Simulation summary

1. MgSeF (space group C2/m, No. 12): r²SCAN lowest zone-center optical phonon frequency (negative if imaginary) 80.75 cm^-1
2. RbHS (space group P21/m): DFT-LDA calculated band gap 2.62 eV